Simulation summary

When monoclinic Ag3 Al1(001) (C2/c, #15) (d_slab = 9.4 Å) is calculated with LDA, the work function Φ is 4.88 eV.

We ran r2SCAN on the (11-20) surface of SrAl (R-3m) (8.9 Å film) and found that its work function Φ is 3.16 eV.

We ran HISS on orthorhombic Al2 Mo1(001) (Cmcm, #63) (d_slab = 7.3 Å) and found that its work function Φ is 4.06 eV.

We ran r2SCAN on orthorhombic Ge1 Ni1 Si1 Ti1(100) (Pmn2_1, #31) (d_slab = 5.8 Å) and found that its work function Φ is 4.49 eV.

When a nanosheet of monoclinic Te3 V1 (P2_1/m, #11) (layer count 2) is calculated with vdW-DF-C09, the work function Φ is 4.75 eV.

We ran BLYP on hexagonal Al1 Fe3(10-10) (P6_3/mmc, #194) (d_slab = 8.8 Å) and found that its work function Φ is 4.11 eV.

When the (11-20) surface of HfPo (P63/mmc) (9.3 Å film) is calculated with r2SCAN+SOC, the work function Φ is 3.61 eV.

When orthorhombic Ir5 Ti6 W1(010) (Cmmm, #65) (d_slab = 19.3 Å) is calculated with SOGGA, the work function Φ is 4.48 eV.